hybrid DFT (HSE06) gives MgLaAu2Zn2 (C2/m) a computed band gap E_g of 0.00 eV.
hybrid DFT (HSE06) predicts that Ti12ZnGa3 (P4/mmm) has a N(E) within ~0.4 eV of E_F of 0.777 states/eV per atom.
DFT (PBEsol) predicts that a V_Mn^× center (site 3 of 4) in Nb3WMn8 (P3m1) (36-atom host supercell) has a N(E) within ~0.4 eV of E_F of 1.391 states/eV per atom.
hybrid DFT (HSE06) gives a (110)-oriented surface of Ta8Ru (I4/mmm) (film 13.8 angstroms in thickness) (remark: doubtful: it includes the strain energy of another functional's geometry) a surface energy per unit area of 2.80 J m⁻².
DFT (r2SCAN) predicts that a (11-20)-oriented surface of Ir2RhCo3 (P3m1) (film 7.9 angstroms in thickness) (remark: doubtful) has a vacuum work function of 4.59 eV.
PET-OMAD-S (machine-learned potential) predicts that a (100)-oriented surface of Rh2InP (Pmmn) (film 3.5 angstroms in thickness) has a surface energy per unit area of 1.31 J m⁻².
DFT (PBEsol) gives a (10-10)-oriented surface of Sc4RuZnGa2 (R-3m) (film 6.7 angstroms in thickness) a surface energy per unit area of 1.71 J m⁻².
DFT (r2SCAN) gives an Au_Al^× center in V4AuAlC2 (P-6m2) (32-atom host supercell) a N(E) within ~0.4 eV of E_F of 0.555 states/eV per atom.
DFT (r2SCAN) gives a (001)-oriented surface of CaLaSi2 (Cmcm) (film 6.6 angstroms in thickness) a surface energy per unit area of 0.93 J m⁻².
DFT (PBEsol) gives a Cd_Gd center in M-type gadolinium tantalate (1 in every 4 substituted) a net magnetic moment of the simulation cell (spin only) of 20.02 μB and a max. atomic spin moment m_s of 6.856 μB.
BEEF-vdW gives La2Mn5B4 (Fmmm) a N(E) within ~0.4 eV of E_F of 0.712 states/eV per atom, a degree of spin polarisation around E_F of -44.43 % and a max. atomic spin moment m_s of 2.355 μB.
DFT (PBEsol) predicts that NbGe (P213) has an E_f of -0.44 eV per atom.